When Sr6GeO8 (space group Fm-3m) is calculated with PBEsol, the mean electronic relative permittivity is 3.734, the long-wavelength refractive index (mean over directions) is 1.932 and the birefringence (extraordinary less ordinary index) is 0.000.

We ran r2SCAN+D3(BJ)-ATM on SnSrLi2Te2Se2 (space group Fmm2, No. 42) and found that its mean electronic relative permittivity is 6.132 and its long-wavelength refractive index (mean over directions) is 2.476.

When Cs5CuSbAs (space group R3m) is calculated with PBEsol (remark: doubtful), the mean electronic relative permittivity is 7.663 and the long-wavelength refractive index (mean over directions) is 2.768.

We ran PBEsol on Cd2Ca2AsS2Cl (space group Imm2, No. 44) (lattice parameters set to Ca2Mg2AsS2Cl values) (remark: doubtful) and found that its mean electronic relative permittivity is 8.262 and its long-wavelength refractive index (mean over directions) is 2.874.

When PbRb2Se2O8 (space group R-3m, No. 166) (lattice parameters set to K2PbSe2O8 values) is calculated with r2SCAN, the mean electronic relative permittivity is 3.192, the long-wavelength refractive index (mean over directions) is 1.787 and the birefringence (extraordinary less ordinary index) is -0.083.

When Ta2PbO6 (space group P4/mmm, No. 123) is calculated with LDA, the mean electronic relative permittivity is 6.054, the long-wavelength refractive index (mean over directions) is 2.460 and the birefringence (extraordinary less ordinary index) is -0.075.

We ran PBEsol on Mg2STe (space group I-42d) and found that its mean electronic relative permittivity is 5.074, its long-wavelength refractive index (mean over directions) is 2.253 and its birefringence (extraordinary less ordinary index) is 0.010.

We ran PBEsol on Be2CdSe3 (space group Cc) and found that its mean electronic relative permittivity is 6.725 and its long-wavelength refractive index (mean over directions) is 2.593.

When Sr3GeN3 (space group R-3, No. 148) is calculated with PBEsol (remark: doubtful), the mean electronic relative permittivity is 8.160, the mean lattice thermal conductivity at 300 K is 4.385 W/(m K), the lattice thermal conductivity across the c axis at 300 K is 4.527 W/(m K), the lattice thermal conductivity along the c axis at 300 K is 4.100 W/(m K), the mean lattice thermal conductivity at 300 K with a single isotope of each element is 4.400 W/(m K) and the long-wavelength refractive index (mean over directions) is 2.857.

When Ba2SrAl2MoO9 (space group P-3m1) is calculated with PBEsol, the mean electronic relative permittivity is 5.169 and the long-wavelength refractive index (mean over directions) is 2.274.

When RbCsAg3AuSb2 (space group Cm) is calculated with N12 (remark: doubtful), the mean electronic relative permittivity is 10.75 and the long-wavelength refractive index (mean over directions) is 3.278.

When CsRbAl2S4 (space group C2) is calculated with PBEsol, the mean electronic relative permittivity is 3.584 and the long-wavelength refractive index (mean over directions) is 1.893.

When K3F2Br (space group Immm, No. 71) is calculated with r2SCAN+D3(BJ), the mean electronic relative permittivity is 2.163 and the long-wavelength refractive index (mean over directions) is 1.471.

We ran PBEsol on In2S2Te (space group Cc) (remark: doubtful) and found that its mean electronic relative permittivity is 7.474 and its long-wavelength refractive index (mean over directions) is 2.734.

We ran PBEsol on NbAu3Se2Te2 (space group Cmm2, No. 35) (lattice parameters set to Ag3NbSe2Te2 values) (remark: doubtful) and found that its mean electronic relative permittivity is 9.631 and its long-wavelength refractive index (mean over directions) is 3.103.

When Ga2BaO4 (space group C2, No. 5) is calculated with r2SCAN, the mean electronic relative permittivity is 3.226 and the long-wavelength refractive index (mean over directions) is 1.796.